{"formula": "thermal ALD of ruthenium on (0001)-oriented ruthenium by sequential exposure to Ru(dmpd)2 and H2", "case": "doses: 10 Pa for 2 s then 100 Pa for 10 s, with 5 s purges, dmpd: 2,4-dimethylpentadienyl", "xc": "a mean-field microkinetic model on optB88-vdW//rev-vdW-DF2 (worse than guessing on published processes)", "remark": "this model missed its lab check; the model has no sink for the precursor's carbon, so any that stays limits growth; self-limited growth, with solid C favoured", "net Ru growth per cycle (200 °C) [atoms/nm²]": 0.29, "net Ru growth per cycle (300 °C) [atoms/nm²]": 0.72}